We ran HSE06 on Na on Mo's site in 2H-MoTe2 in P63/mmc (remark: this charge state isn't settled) and found that its nearest-neighbour distance d_NN of Na (neighbour: Te), charge -3 is 2.86 Å and its displacement of Na from the lattice site in charge state -3 is 0.08 Å.

When an O atom (bonded to 4 Zn at 1.91 to 2.01 Å) in amorphous InZnO_x (In/Zn = 1/3) (sample 7, generated by quenching, no defect introduced) is calculated with r²SCAN with semicore states (remark: such values missed their lab check; a learned potential made the glass), the C_Q (e²qQ/h) of ¹⁷O is -2.04 MHz.

We ran HSE06 on a complex of a carbon dopant on an oxygen site and a tin dopant on a hafnium site in monoclinic HfO₂ (4-fold Hf-coordinated O site, mean distance 2.20 Å, total magnetic moment 1 μB for q = -1 and 0 μB for q = -2) (remark: one charge is never the lowest (negative U); such values missed their lab check) and found that its 0 K emission peak width (FWHM) for capture of a CBM electron by the -1 charge state is 0.50 eV.

When a tantalum dopant on a hafnium site in ordered Hf₀.₅Zr₀.₅O₂ in Pc (total magnetic moment 2 μB for q = -1 and 1 μB for q = -2) is calculated with DD-r²SCAN (remark: one charge is never the lowest (negative U); from an extrapolated curve; such barriers missed their lab check, and real ones can be far lower), the classical barrier for electron capture at charge state -1 (configuration-coordinate diagram) is 0.33 eV and the E_b (Marcus), electron capture, q = -1 is 0.17 eV.

When the intermediate in the aqueous cleavage of the Si-N bond of Si(OH)2F-NHSiH3 (a cluster model of silicon nitride) by two HF (3 further explicit waters, etchant at 1 mol/L, its parts already together, associative path; at this point: adduct) is calculated with B3LYP-D4/C-PCM, the Si–N_LG distance (LG: leaving group) is 1.981 Å.

When a Ga atom (bonded to 4 O at 1.83 to 1.86 Å) in amorphous Ga₂O₃ (a-Ga₂O₃) (sample 7, generated by quenching, no defect introduced) is calculated with LAK on r²SCAN geometries (remark: such values missed their lab check; a learned potential made the glass), the C_Q(⁷¹Ga) is 14.8 MHz.

We ran optB88-vdW//rev-vdW-DF2 on the reaction Ru(CH2CHCHCH2)(CO)3* → Ru(CO)3* + CH2CHCHCH2* on Ru(0001) precovered with 7.5 NH per nm² (1.59 nm² cell) (remark: the same calculation in rev-vdW-DF2 missed its lab check on clean surfaces' barriers; the layer has a lower arrangement that the search missed; no saddle, and the path may rise further) and found that its maximum energy along the proposed reaction path, relative to the gas-phase reactant is -1.69 eV.

We ran ωB97M-V//ωB97X-D3(BJ) on the gas-phase abstraction Co(Me-amd)2 + H → Co(CH3NC(CH3)NCH2)(Me-amd) + H2 (Me-amd: N,N'-dimethylacetamidinate) (remark: this method missed its lab check on transition metals' reaction enthalpies; spin-contaminated) and found that its Δ_rH(298 K) is -77.9 kJ/mol, its Gibbs free energy change for the reaction at 100 °C and 1 bar is -83.8 kJ/mol, its Gibbs free energy change for the reaction at 200 °C and 1 bar is -85.5 kJ/mol, its Gibbs free energy change for the reaction at 300 °C and 1 bar is -87.1 kJ/mol and its Gibbs free energy change for the reaction at 400 °C and 1 bar is -88.8 kJ/mol.

When grain boundary diffusion of O in bcc Mo along the Σ3(111)[11̄0] symmetric tilt boundary is calculated with RPBE (remark: the same calculation in r2SCAN missed its lab check), the O interstitial migration barrier along [11̄0] is 1.45 eV and the O interstitial migration barrier along [112̄] is 1.45 eV.

We ran LAK on r²SCAN geometries on an O atom (bonded to 4 Zn; 2.92 Å from the defect) at interstitial H (charge -1; as a hydroxyl; nearest metals Zn at 2.3 Å, Zn at 2.4 Å, Zn at 2.6 Å, Ga at 2.6 Å and Zn at 2.6 Å) in amorphous Ga-Zn oxide (Ga:Zn = 1:5) (remark: such values missed their lab check; a learned potential made the glass; metals trap two of the electrons, and in HSE06 such forms are almost never as stable as charge +1; includes a lasting rearrangement of the glass) and found that its C_Q (e²qQ/h) of ¹⁷O is -1.41 MHz.

We ran HSE06 (relaxed in HSE06) on O_i defect in amorphous In-Ga-Zn oxide, cation ratio In:Ga:Zn = 1:3:6 (at a site where it rests at charge 0 as a peroxide ion, with O bonded to Ga at 1.92 Å, Zn at 2.02 Å, and O bonded to Zn at 2.05 Å, Zn at 2.06 Å, In at 2.65 Å, Fermi level at the conduction band minimum, against ½O2) (remark: a learned potential made the glass; not checked against measurements, and a related check on crystals missed; one site in one model; a lower form exists) and found that its formation energy of the defect in the -2 charge state is -1.20 eV.

When an ordered monolayer of the thiol C12H26S (R-SH → RS* + ½ H2, R = dodecyl) on clean Al(111) (surface density 4.84 molecules per nm², 1 in each cell) is calculated with rev-vdW-DF2 (remark: not checked against measurements; a thicker slab binds a little more weakly), the energy of reaction per attached molecule starting from the unfunctionalised substrate and the gas (negative if downhill) is -2.08 eV and the areal reaction energy ΔE/A (uncoated surface and gas as reference, ΔE < 0 favorable) is -10.1 eV/nm².